Computed values

Zr₆AuC₄ (Cmcm, orthorhombic) by DFT (r2SCAN) -> volume per atom 15.4 Å^3/atom
EuRu₄B₄ (I4₁/acd, tetragonal) by DFT (r2SCAN) -> volume per atom 11.7 Å^3/atom